at 1064 nm, r²SCAN carried to HSE06's gap by Miller's rule run on Rb2KZrOF5 in I4mm finished: maximum second-order NLO coefficient d with the second harmonic co-polarized with the 1064 nm pump = 0.90 pm/V, orientationally averaged second-order non-linear coefficient d for a 1064 nm pump = 0.76 pm/V, d_eff²/n³ for phase-matched SHG at 1064 nm = 0.06 pm²/V², maximum phase-matched d_eff at 1064 nm = 0.43 pm/V
at 1064 nm, r²SCAN carried to HSE06's gap by Miller's rule run on delta-AlO(OH) in Pmn2_1, orthorhombic finished: maximum second-order NLO coefficient d with the second harmonic co-polarized with the 1064 nm pump = 0.71 pm/V, orientationally averaged second-order non-linear coefficient d for a 1064 nm pump = 0.41 pm/V, d_eff²/n³ for phase-matched SHG at 1064 nm = 0.033 pm²/V², maximum phase-matched d_eff at 1064 nm = 0.41 pm/V
at 1064 nm, r²SCAN carried to HSE06's gap by Miller's rule run on monoclinic SrNb2V2O11 in Cm, monoclinic finished: maximum second-order NLO coefficient d with the second harmonic co-polarized with the 1064 nm pump = 2.99 pm/V, orientationally averaged second-order non-linear coefficient d for a 1064 nm pump = 1.60 pm/V, d_eff²/n³ for phase-matched SHG at 1064 nm = 0.19 pm²/V², maximum phase-matched d_eff at 1064 nm = 1.24 pm/V
at 1064 nm, r²SCAN carried to HSE06's gap by Miller's rule run on hilgardite-1A (Ca2B5O9Cl·H2O) in P1, triclinic finished: maximum second-order NLO coefficient d with the second harmonic co-polarized with the 1064 nm pump = 1.03 pm/V, orientationally averaged second-order non-linear coefficient d for a 1064 nm pump = 0.76 pm/V, d_eff²/n³ for phase-matched SHG at 1064 nm = 0.17 pm²/V², maximum phase-matched d_eff at 1064 nm = 0.84 pm/V